Computed values

crystal, case, theory, remark, transition level above valence band of amorphous Si3N4 (0/-1) [eV]
an O vacancy with added Cl near the interface of SiO2 on Si3N4, 0.2 Å into the amorphous Si3N4 from interface 1, HISS, one site in one model; a metastable level in HSE06; the defect moves or rebonds away from this site; the same calculation in HSE06 missed its lab check, 2.02